{"formula": "C6H10Br2N2Pt", "sg": "No. 14", "xc": "PBE0", "calculated minimum direct band gap [eV]": 4.743}
{"formula": "Ca2NiN2", "sg": "No. 12", "case": "under uniaxial strain of +0.5% in the [010] direction", "xc": "hybrid DFT (HSE06)", "remark": "doubtful", "calculated minimum direct band gap [eV]": 0.669}
{"formula": "MgSnBr6", "sg": "No. 148", "xc": "DFT (LDA)", "calculated minimum direct band gap [eV]": 1.129}
{"formula": "C17H10N5O8Te4", "sg": "No. 2", "xc": "r²SCAN+D3(BJ)", "remark": "doubtful: the cell isn't fully relaxed", "calculated minimum direct band gap [eV]": 0.956}
{"formula": "BaNiO3 (barium nickelate)", "sg": "No. 186", "case": "+2% equibiaxial strain in (10-10)", "xc": "hybrid DFT (HSE06)", "calculated minimum direct band gap [eV]": 3.172}
{"formula": "C9H9NO2", "sg": "P-1", "xc": "r²SCAN+D3(BJ)", "calculated minimum direct band gap [eV]": 3.191}
{"formula": "MgZnGeSiAs4", "sg": "No. 82", "xc": "DFT (r2SCAN)", "calculated minimum direct band gap [eV]": 1.339}
{"formula": "BaLaS2F", "sg": "No. 129", "xc": "DFT (r2SCAN)", "calculated minimum direct band gap [eV]": 0.858}
{"formula": "Pb4SnSTe4", "sg": "R-3m", "xc": "r²SCAN-L", "calculated minimum direct band gap [eV]": 0.719}
{"formula": "InGa7Te3Se5", "sg": "P3m1", "xc": "GW (G0W0 from r²SCAN)", "calculated minimum direct band gap [eV]": 1.305}
{"formula": "Pb3CdSSe3", "sg": "No. 44", "xc": "mTASK", "calculated minimum direct band gap [eV]": 2.203}
{"formula": "TlAlO2", "sg": "No. 46", "case": "keeping the TlGaO2 lattice", "xc": "DFT (PBEsol)", "calculated minimum direct band gap [eV]": 2.756}
{"formula": "Pb2CoNbO6", "sg": "Fm-3m", "xc": "hybrid DFT (HSE06)", "calculated minimum direct band gap [eV]": 2.701}
{"formula": "Cs2RbAsF6", "sg": "No. 225", "xc": "hybrid DFT (HSE06)", "calculated minimum direct band gap [eV]": 5.863, "median optical transition energy [eV]": 14.08}
{"formula": "C12F8N4S2", "sg": "C2/m", "case": "at 3 GPa", "xc": "DFT (LDA)", "calculated minimum direct band gap [eV]": 0.340}
{"formula": "CuAgB2Se4", "sg": "I-4", "case": "+1% biaxial strain in the (001) plane", "xc": "ωB97X", "calculated minimum direct band gap [eV]": 6.991}
{"formula": "Rb4HfSe4", "sg": "No. 121", "case": "+0.75% equibiaxial strain in (001)", "xc": "DFT (PBEsol)", "calculated minimum direct band gap [eV]": 2.291}
{"formula": "InGa3P4", "sg": "P3m1", "xc": "DFT (PBEsol)", "calculated minimum direct band gap [eV]": 0.833}
{"formula": "B5AlN4P2", "sg": "R3", "case": "-1% biaxial strain in the (0001) plane", "xc": "TASK", "calculated minimum direct band gap [eV]": 3.168}
{"formula": "ZnSeO4 (zinc selenate)", "sg": "No. 88", "xc": "hybrid DFT (HSE06)", "calculated minimum direct band gap [eV]": 4.649}
{"formula": "delafossite silver aluminate", "sg": "No. 166", "case": "under uniaxial strain of -1.5% in the [11-20] direction", "xc": "hybrid DFT (HSE06)", "calculated minimum direct band gap [eV]": 4.129, "median optical transition energy [eV]": 6.884, "elastic strain energy [meV atom⁻¹]": 2.441, "uniaxial normal stress (compression negative) [GPa]": -4.441}
{"formula": "LiMnO4 (lithium permanganate)", "sg": "No. 63", "xc": "hybrid DFT (HSE06)", "calculated minimum direct band gap [eV]": 2.857, "median optical transition energy [eV]": 6.070}
{"formula": "Ga6As5Sb", "sg": "No. 156", "case": "keeping the Al6As5Sb lattice", "xc": "hybrid DFT (HSE06)", "calculated minimum direct band gap [eV]": 0.439}
{"formula": "TeBr", "sg": "P-1", "xc": "GW (G0W0 from PBE)", "calculated minimum direct band gap [eV]": 1.663}
{"formula": "SrCF", "sg": "No. 12", "xc": "DFT (PBEsol)", "calculated minimum direct band gap [eV]": 3.614}
{"formula": "LiHgPS4", "sg": "No. 82", "xc": "r²SCANh", "calculated minimum direct band gap [eV]": 3.475}
{"formula": "Cs2La2TeSe3", "sg": "No. 156", "case": "+2% equibiaxial strain in (11-20)", "xc": "GW (G0W0 from HSE06)", "calculated minimum direct band gap [eV]": 3.295}
{"formula": "Mg4Zn3O7", "sg": "No. 166", "case": "4 GPa", "xc": "LAK", "calculated minimum direct band gap [eV]": 3.511}
{"formula": "Ba5Bi2OS", "sg": "No. 123", "xc": "TASK", "calculated minimum direct band gap [eV]": 1.721}
{"formula": "theta-aluminum oxide", "case": "+1.12% [100]/[010] shear strain", "measured": "unstrained Al2O3 (sapphire, R-3c): band gap = 8.86 eV (perpendicular orientation)", "xc": "DFT (r2SCAN)", "calculated minimum direct band gap [eV]": 5.875}
{"formula": "Rb2TaNbO6", "sg": "No. 44", "xc": "WC", "calculated minimum direct band gap [eV]": 2.357}
{"formula": "GaNbF8", "sg": "No. 38", "case": "keeping the InNbF8 lattice", "xc": "GW (G0W0 from PBEsol)", "calculated minimum direct band gap [eV]": 7.623, "median optical transition energy [eV]": 14.78}